formula  system  theory  remark  min. Rh-O distance (centre to ligand) [angstrom]  largest Rh–O separation between centre and ligand [angstrom]  min ∠O-Rh-O [degrees]  max. bond angle O-Rh-O [degrees]
gaseous RhO3⁺  triplet, cation of: rhodium trioxide  ωB97X-D3(BJ)  a ground state's spin is unsure  1.701  1.715  113  123